Computed values

At the r²SCAN level, orthorhombic CaCdSe₂ in Pmn2₁, No. 31 shows a formation enthalpy of -1.52 eV atom⁻¹.
At the r²SCAN+rVV10 level, NiBSb2 in I4/mmm shows a formation enthalpy of 0.11 eV atom⁻¹.
At the r²SCAN+U level, monoclinic Sc₂GaTiO₅ in Cm, No. 8 shows a formation enthalpy of -3.25 eV atom⁻¹.
According to r²SCAN, monoclinic Ta₁₂B₂N₅ in Cm, No. 8 has a formation enthalpy of -0.95 eV atom⁻¹.
At the r²SCAN level, YFeInGaN4 in P1 shows a formation enthalpy of -0.63 eV atom⁻¹.
According to r²SCAN, Co2Mo5N8 in P2/c has a formation enthalpy of -0.44 eV atom⁻¹.
At the r²SCAN+rVV10 level, tetragonal Cu₂CdO₂ in P4̄c2, No. 116 shows a formation enthalpy of -0.69 eV atom⁻¹.
At the r²SCAN+rVV10 level, monoclinic SnSb₂O₇ in C2/c, No. 15 shows a formation enthalpy of -1.64 eV atom⁻¹.
According to r²SCAN, tetragonal MoFe₃Al₆Si₂ in P4/mmm, No. 123 (no spin) has a formation enthalpy of -0.25 eV atom⁻¹.
According to r²SCAN, trigonal BaTiIrO₆ in P312, No. 149 has a formation enthalpy of -2.19 eV atom⁻¹.
At the r²SCAN level, orthorhombic FeNi in Pmma, No. 51 shows a formation enthalpy of -0.06 eV atom⁻¹.
At the r²SCAN level, monoclinic TaO₂ (tantalum dioxide) in P2₁/c, No. 14 shows a formation enthalpy of -2.85 eV atom⁻¹.